## Cd₃STe₂ in I4/mmm
DFT-PBE results
DOS within ~0.2 eV of E_F: 0.236 states/eV per atom

## ErNbO4 in I-4m2, +2% biaxial strain in the (001) plane
DFT-PBEsol results
remark: doubtful: the average over energy may be far from the value at the Fermi level itself, and can even change the other way
DOS within ~0.2 eV of E_F: 1.060 states/eV per atom

## IrO₂ in P4₂/mnm
DFT-PBE results
DOS within ~0.2 eV of E_F: 0.501 states/eV per atom

## HfWCo in Fmmm, -0.75% biaxial strain in the (100) plane
DFT-PBE results
DOS within ~0.2 eV of E_F: 0.810 states/eV per atom

## BiTe in F-43m
DFT-PBE results
DOS within ~0.2 eV of E_F: 0.840 states/eV per atom
average v_F: 6.074 10⁵ m/s

## ZrGa₂ in Fddd, on the lattice of ZrSn2
DFT (LDA) results
DOS within ~0.2 eV of E_F: 1.140 states/eV per atom

## CoAl₂ in P-3m1
DFT (r2SCAN) results
DOS within ~0.2 eV of E_F: 0.444 states/eV per atom
average v_F: 5.504 10⁵ m/s
electron spin polarization in an energy window around E_F: -22.01 %
largest atomic spin magnetic moment: 0.983 μ_B

## HfTi₃N₂ in Amm2, +1% biaxial strain in the (010) plane
DFT-PBEsol results
DOS within ~0.2 eV of E_F: 0.489 states/eV per atom
E_strained − E_unstrained: 3.797 meV/atom
avg. in-plane stress (+ = tension): 4.717 GPa

## YCrGe₃ in P6₃/mmc, spins ferromagnetic
WC results
DOS within ~0.2 eV of E_F: 0.351 states/eV per atom
electron spin polarization in an energy window around E_F: -50.50 %
largest atomic spin magnetic moment: 1.383 μ_B

## LiPtIn2 in Fm-3m
DFT-PBE results
DOS within ~0.2 eV of E_F: 0.247 states/eV per atom
average v_F: 10.95 10⁵ m/s

## TaWTe₄ in P-6m2, -3% biaxial strain in the (0001) plane
DFT (LDA) results
DOS within ~0.2 eV of E_F: 0.712 states/eV per atom
E_strained − E_unstrained: 25.71 meV/atom
avg. in-plane stress (+ = tension): -5.402 GPa

## Zr₆FeTe₂ in P-62m, +2.25% shear strain between [0001] and [11-20]
DFT (r2SCAN) results
DOS within ~0.2 eV of E_F: 0.792 states/eV per atom
E_strained − E_unstrained: 2.661 meV/atom
shear stress: 1.758 GPa